Calculated properties

- La₃RhIn₃Sn₂ (101̄0) surface (space group P6̄2m), thickness t = 6.6 Å: PBEsol work function 3.47 eV
- Hf3Rh2CuGaAl2 (space group Amm2), (010) surface, 18.5 Å film: r²SCAN work function 4.13 eV
- Sc₄Zr₅ (110) surface (space group I4/mmm), thickness t = 13.5 Å: r2SCAN+D3(BJ)-ATM density of states within about 0.2 eV of the Fermi level 1.412 states/eV per atom
- In₃GaSb₄ (space group Fmm2): PBEsol volume 33.0 Å³ per atom
- Sr₄MoAlO₈ (space group Cmmm): HSE06 density of states within about 0.4 eV of the Fermi level 0.005 states/eV per atom
- Hf3GeO8 (space group P2/m), Y substituting for Hf (site 1 of 2), 1 in 6: r2SCAN+rVV10 net spin moment of the cell 1 μB, largest spin moment on one atom 0.759 μB
- Ni4GeSi (space group Pmn21), (100) surface, 5.6 Å film: LDA (remark: doubtful: it includes the strain energy of another functional's geometry) surface energy 2.39 J/m²
- Y₄PtZn₂Al (112̄0) surface (space group R3̄m), thickness t = 9.9 Å: PBEsol work function 3.42 eV
- Ag₄CuAuN₂Te₈ (space group P4̄): vdW-DF3-opt1 energy of formation 0.36 eV per atom
- Ba5Mg4In4 (space group C2/m): AM05 (remark: doubtful: it includes the strain energy of another functional's geometry) energy of formation -0.32 eV per atom
- Sc₈GeAs₅ (space group I4̄), substitutional Y on the Sc site (site 2 of 2), 1 out of 16: HSE06 substitution energy 0.02 eV
- Sn₂BO₃Cl (space group P321): HSE06 calculated band gap 3.75 eV